Formula, Space group, Method, K_0 [GPa]
rhombohedral Ca4LaY3Se8, R-3m, r2SCAN+rVV10, 67
cubic NbFeRuGa, F-43m, DFT (r2SCAN), 202
YIr3P, I4mm, DFT (r2SCAN), 225
monoclinic La6IrSe5, C2/m, r2SCAN+rVV10, 66